Simulation summary

Task: estimate the HSE06 ΔSCF on r2SCAN geometries result for an In atom (neighbours O at 2.11, 2.12, 2.12 and 2.13 Å; H at 2.05 Å; nearest metal In at 3.27 Å; 2.05 Å from the defect) at interstitial H (charge -1; as H on metal; nearest metals In at 2.0 Å, In at 2.1 Å, In at 2.4 Å, In at 2.8 Å and In at 3.3 Å) in amorphous In2O3 (remark: not checked against measurements; a learned potential made the glass; usually not the lowest form at this charge; without the cell's charged background, about 0.2 eV higher per unit of positive charge).
Answer: In 3d BE shift vs. mean In BE of the defect-free film 0.32 eV

Q: What does harmonic transition-state theory on RPBE//rev-vdW-DF2 give for the reaction C6H6* → cyclo[CCHCHCHCHCH]* + H* on Si-terminated Mo3Si(110) precovered with 17.7 Si per nm² (simulation cell of 1.35 nm² in the surface plane) (remark: the search may have missed a lower arrangement of the layer; the reactant is unbound in this method, so this means little)?
A: The log10 of the forward rate coefficient in s⁻¹ at 200 °C is 4.0, the log10 of the forward rate coefficient in s⁻¹ at 300 °C is 5.4 and the log10 of the forward rate coefficient in s⁻¹ at 400 °C is 6.4.